Simulation summary

formula; space group; system; method; remark; result
CCHCHCHCH ring adsorbed on Al/Rh-terminated RhAl(110); -; -; optB88-vdW//rev-vdW-DF2; the same calculation in rev-vdW-DF2 missed its lab check; formation energy ΔE_f with respect to gaseous CH₄ and H₂ 5.81 eV
hydroxylated α-cristobalite SiO₂(101) with 4.9 single silanols per nm²; -; "reaction O-Hf(C5H5)(NMe2)2* + iPrOH → O-Hf(C5H5)(NMe2)(OiPr)* + HNMe2 (co-reactant's ligand exchange; following O-H* + HfCp(NMe2)3 → O-Hf(C5H5)(NMe2)2* + HNMe2; the grafted Hf is bonded to one O of the surface), 1.63 nm² cell"; transition-state theory on r²SCAN+rVV10; "this method missed its lab check on barriers; a higher saddle may lie on the way; a lower path may exist"; "log10 k_ads→TS (k in s⁻¹) at 100 °C 2.5; log10 k_ads→TS (k in s⁻¹) at 200 °C 4.7; log10 k_ads→TS (k in s⁻¹) at 300 °C 6.2; log10 k_ads→TS (k in s⁻¹) at 400 °C 7.2"
bare Ru(0001); -; "reaction MoO2Cl2 → MoOCl2* + O* at a full inhibitor layer of ethanol (bound by EtOH → C2H5O* + ½ H2; 5.7 per nm²), less one molecule per cell,, 1.57 nm² cell, gas at 10 Pa"; transition-state theory on optB88-vdW//r²SCAN+rVV10; "not checked against measurements; from a constrained structure, not a true saddle; the inhibitors move aside, over an unknown barrier; the rate leaves out the wait in a deeper state, so may be far too fast; the top may be a constrained point on the way into the layer; with estimated vibrations"; log10 of the fraction of impinging molecules that react at 400 °C -0.4
HfZrO4; Pc; Au on Hf's site, an ordered alloy, in its lowest form at each charge; HSE06 hybrid DFT; "the supercell may bias an open shell's anisotropy; not checked against measurements"; "formation energy sensitivity to equibiaxial tensile strain in the (001) plane for the defect with charge 0, ∂E_form/∂ε 13 meV/%; dE_f/dε (uniaxial stress ∥ [100], tensile ε > 0, q = 0) -17 meV/%"